At the GGA-PBE level, Co7NbCe (#166) shows a formation energy of -0.1 eV/atom.
At the r²SCAN level, Sn4AuK3 (#59) shows a volume of 36 Å³/atom.
According to GGA-PBE, Ta4WAl3B (P-31m) has a net magnetic moment of 0.0 μB/atom.
At the r²SCAN level, Rb2LiAsO4 (Cmc21) shows a calculated band gap of 4.6 eV.
At the r²SCAN+U+rVV10 level, FeMn2Cl6 (#12) shows a volume of 22 Å³/atom.
According to HSE, Cs2LiInF6 (R-3m) has a calculated band gap of 7.7 eV.
At the GGA-PBE level, Rh2FeLi (#225) shows a volume of 13 Å³/atom.
According to r²SCAN+U, Fe3Na5O8 (#2) has a density of 4.01 g/cm³.